When Ag2AlGaS4 (I-42m) is calculated with r2SCAN, the theoretical density is 4.302 g/cm3, the average nearest-neighbor distance is 2.343 Å, the unit cell dimension a is 5.275 Å, the cell parameter along the c axis is 12.23 Å and the mean bond length between the Al site and its 4 nearest neighbours is 2.270 Å.
When As2BiGaSe2Te4 (Pm, no. 6) is calculated with r²SCAN+rVV10, the theoretical density is 6.452 g/cm3, the average nearest-neighbor distance is 2.727 Å, the unit cell dimension a is 7.233 Å, the b-axis length is 4.008 Å, the cell parameter along the c axis is 19.70 Å and the β (conventional cell) is 98.71 deg.
When Mg3Ru2Ti3 (P-62m, no. 189) is calculated with r2SCAN, the theoretical density is 5.028 g/cm3, the average nearest-neighbor distance is 2.721 Å, the unit cell dimension a is 7.265 Å, the cell parameter along the c axis is 3.025 Å and the mean bond length between the Mg site and its 12 nearest neighbours is 2.982 Å.
We ran r²SCAN+rVV10 on ordered In0.25Ga0.75P (P3m1, no. 156) and found that its theoretical density is 4.349 g/cm3, its average nearest-neighbor distance is 2.377 Å, its unit cell dimension a is 3.906 Å, its cell parameter along the c axis is 12.94 Å and its mean bond length between the Ga site and its 4 nearest neighbours is 2.377 Å.
We ran PBEsol on ordered Hg0.5Cd0.5Te (P63mc, no. 186) and found that its theoretical density is 6.848 g/cm3, its average nearest-neighbor distance is 2.815 Å, its unit cell dimension a is 4.601 Å, its cell parameter along the c axis is 15.03 Å and its mean bond length between the Cd site and its 4 nearest neighbours is 2.813 Å.
When ordered Na0.25Li0.75O (P-1, no. 2) (P-1 ordering, 56% unlike pairs) is calculated with PBEsol (remark: doubtful: the cells may differ in a second way, such as a distortion that only some of them made, so their differences needn't come from the stated change), the theoretical density is 2.271 g/cm3 and the average nearest-neighbor distance is 1.774 Å.
When CaF6In (Fm-3m, no. 225) (under biaxial strain of -1.5% in the (001) plane) is calculated with r2SCAN, the theoretical density is 2.841 g/cm3, the average nearest-neighbor distance is 2.079 Å, the smallest first-neighbour distance of calcium is 2.204 Å, the distance from calcium to the furthest atom in its first coordination sphere is 2.255 Å and the lattice strain perpendicular to the (001) planes is 0.378 %.
We ran PBEsol on O3ZnZr (R3c, no. 161) and found that its theoretical density is 5.851 g/cm3, its average nearest-neighbor distance is 2.012 Å, its unit cell dimension a is 5.293 Å, its cell parameter along the c axis is 14.36 Å and its mean bond length between the Zr site and its 3 nearest neighbours is 2.050 Å.